Simulation summary

## δ-NbN
r2SCAN results
density of states N(E) averaged over approximately EF ± 0.2 eV: 0.459 states/eV per atom